DFT results

crystal & system & functional & bond length r(N–N) in the defect center [angstrom] \\
\hline
aluminum nitride AlN & nearest-neighbor Sc$_{\mathrm{Al}}$–N$_{\mathrm{i}}$ pair, q = -1, point group Cs & RPBE at r²SCAN's lattice & 1.491 \\